MoSTe (space group No. 164), Re(Mo) (next to 6 Te), 8.33% Re-doped | PBE+D3(BJ) (remark: doubtful) | net spin moment of the cell 0.079 μB | largest spin moment on one atom 0.018 μB
Li2Mn3NbO8 (space group C2/m), neutral Li vacancy, 28-atom cell | DFT (PBE) (remark: doubtful: the moment doesn't fit the electron count, so bands are partly filled on this k-mesh) | net spin moment of the cell 6.657 μB | largest spin moment on one atom 3.517 μB
full-Heusler AlFe2Nb (space group No. 225), Nb(Al)^{0}, 32-atom host supercell | LAK (remark: doubtful: the moment doesn't fit the electron count, so bands are partly filled on this k-mesh) | net spin moment of the cell 29.64 μB | largest spin moment on one atom 2.552 μB
HfZr3O8 (space group No. 38), Li(i)^{0}, 24-atom host supercell | mBJ | net spin moment of the cell 1 μB | largest spin moment on one atom 0.159 μB
InGa2P3 (space group No. 156), Ti(Ga) (site 1 of 2), substitution level 1/8 | r2SCAN meta-GGA (remark: doubtful) | net spin moment of the cell 0.998 μB | largest spin moment on one atom 0.752 μB
MgTa2O6 (space group Pmn21), neutral Ta vacancy, 36-atom cell | DFT (PBEsol) | net spin moment of the cell 5 μB | largest spin moment on one atom 0.850 μB
GeSiO4 (space group No. 5), F(i)^{0}, 36-atom host supercell | r2SCAN meta-GGA | net spin moment of the cell 1 μB | largest spin moment on one atom 0.476 μB
ZnMgO2 (space group No. 156), N(O) (next to 3 Mg and 1 Zn), substitution level 1/18 | DFT-LDA | net spin moment of the cell 1 μB | largest spin moment on one atom 0.596 μB